Mo₂RuSe₄ (#2) / an optimally tuned hybrid (PBE-based) / tuned share of exact exchange at short range 19.3 % / spread of the Wannier function that it's tuned on 2.95 Å²
F₅KNaNbO (#33) / an optimally tuned hybrid (PBE-based) / tuned share of exact exchange at short range 31.1 % / spread of the Wannier function that it's tuned on 1.08 Å²